First-principles data

Calculations on Mn in solid solution in PtAl2 [Fm-3m, No. 225] (chemical potentials bounded by the elemental phases or spontaneous vacancy formation, competing compounds not considered) with DFT (r2SCAN) (remark: this method missed its lab check) yield a Pt-rich equilibrium activation enthalpy of diffusion via V_Al, with its most stable site as the zero of energy of 2.05 eV and a Q (V_Al mechanism, equilibrium, Al-rich, from the most stable site) of 3.83 eV.